Crystal, Space group, Case, Method, Remark, E − E(I4mm ordering) [meV per atom]
BaSrHfS4, #63, -, HSE06, -, 0.740
Nb3VCr2Co2, #25, -, PET-OMat-S (machine-learned potential), -, -5.707
ordered KCaAs0.25P0.75, #25, -, HSE06, -, 0.074
MgCo2AsP, Fmm2, Fmm2 order, HSE06, doubtful: it includes the strain energy of another functional's geometry, -105.6
ordered Hf0.5Zr0.5TiAs, #65, -, vdW-DF-cx, doubtful: it includes the strain energy of another functional's geometry, 0.139
PdRh3Ni4As2P2, #1, -, HSE12, doubtful: it includes the strain energy of another functional's geometry, -1.467
LaSnO2Br, #8, -, HSE06, doubtful: it includes the strain energy of another functional's geometry, 21.97
Li2CaAsP, #42, Fmm2 atomic arrangement, rev-vdW-DF2, doubtful: it includes the strain energy of another functional's geometry, -1.047
ordered K0.25Rb0.75LiTe, #38, -, PET-OMat-S+D3(BJ) (machine-learned potential), -, 0.030
Pt2CoPdNi4Si4, Pmm2, -, HSEsol, doubtful: it includes the strain energy of another functional's geometry, -11.52
SrLaVO4, Cmcm, -, HSE06, doubtful: it includes the strain energy of another functional's geometry, 8.470
Ti3VMo4Pd4, P-1, -, SevenNet-l3i5 (machine-learned potential), -, -4.088